{"formula": "clean NiSi(010) (Pnma setting, b the shortest axis)", "case": "surface Si atom (bonded to 4 Ni and Si, and to C of the adsorbate; level with the adsorbate-free surface's top heavy atom; one of 3 alike) beside intact adsorbed benzene, adsorption density 0.89 nm⁻²", "xc": "r²SCAN+rVV10", "remark": "the thin slab distorts; the surface is metastable, as it has a lower form", "shortest Si–Ni bond length [Å]": 2.25, "longest Si-Ni bond distance [Å]": 2.40, "d(Si–Si) [Å]": 2.47, "r(Si_surf–C_ads) [Å]": 2.12}